Calculated properties

compound, space group, system, theory, remark, result
cinnabar-type HgO, -, +1% uniaxial strain along [11-20], HSE06+D3, doubtful, hole mass (harmonic mean over directions) 1.620 m_e
triclinic C4H5BrClN3, #2, -, r2SCAN+D3(BJ), doubtful, hole mass (harmonic mean over directions) 1.626 m_e
orthorhombic PbCl2, -, -, GGA-PBEsol, -, hole mass (harmonic mean over directions) 1.653 m_e
monoclinic Si2H2Cl4, #14, -, rVV10, doubtful, hole mass (harmonic mean over directions) 2.570 m_e
Ag3InP2O8, C2/m, +3% biaxial strain in the (001) plane, mBJ, -, hole mass (harmonic mean over directions) 3.675 m_e
rhombohedral C4Si, #160, +2.4% uniaxial strain along [0001], GGA-PBEsol, -, "hole mass (harmonic mean over directions) 0.556 m_e; energy relative to the unstrained cell 10.61 meV/atom; uniaxial stress, positive in tension 18.60 GPa"
tetragonal K2MoOCl5, #107, -2% uniaxial strain along [100], r²SCAN, -, "hole mass (harmonic mean over directions) 2.066 m_e; largest spin moment on one atom 0.877 μB; energy relative to the unstrained cell 0.868 meV/atom; uniaxial stress, positive in tension -0.486 GPa"
monoclinic SnZrSSe3, #11, -, LDA, -, hole mass (harmonic mean over directions) 0.687 m_e